According to GGA-PBEsol, ordered Hg0.25Mg0.75S0.5Te0.5 [No. 156] has an atomic volume of 28.3 A^3/atom.
According to PBE+D3(BJ), MgSnO2 [No. 25] has an atomic volume of 16.2 A^3/atom.
According to GGA-PBEsol, PbHgSSe [No. 160] (at 1 GPa) has an atomic volume of 23.8 A^3/atom.
At the PBE+D3 level, Pb3Si [No. 156] shows an atomic volume of 36.8 A^3/atom.
According to CHGNet 0.3.0 (machine-learned potential), Ni3IrGe2Si2 [No. 107] (-3% uniaxial strain along [110]) has an atomic volume of 13.1 A^3/atom.
According to GGA-PBE, RuTaO4 [No. 65] has an atomic volume of 11.5 A^3/atom.
According to GGA-PBE, β-NaFeO2-type magnesium silicon nitride (-1% uniaxial strain along [100]) has an atomic volume of 10.8 A^3/atom.
At the PW91 level, ordered Sn0.25Ge0.125Si0.625 [No. 8] (+2% uniaxial strain along [100]) shows an atomic volume of 24.5 A^3/atom.